Computed values

With LDA, we obtain for orthorhombic LiBiSeTe (space group Pmn2₁) (remark: doubtful: it includes the strain energy of another functional's geometry) a formation energy per atom of -0.54 eV/atom. Calculations on monoclinic ordered Ga₀.₇₅Al₀.₂₅P₀.₅As₀.₅ (space group Cm) with PBE yield a formation energy per atom of -0.42 eV/atom.